DFT results

AlAs (F-43m) with a substitutional magnesium concentration of 1.4×10²¹ cm⁻³ (6.25% of the aluminum sublattice) (non-SOC calculation, ordered array of neutral impurities, host at its undoped r2SCAN lattice constants) was studied in TASK on r2SCAN geometries (remark: not checked against measurements), where its free holes per dopant equals 1.
2H-stacked MoSe2 (P63/mmc) in which antimony substitutes for 1% of the selenium atoms (impurity density 3.2×10²⁰ cm⁻³) (layered bulk, periodic dopants (q = 0), undoped r2SCAN+rVV10 cell, w/o SOC) was studied in LAK on r2SCAN+rVV10 geometries (remark: not checked against measurements), where its free holes per dopant equals 1.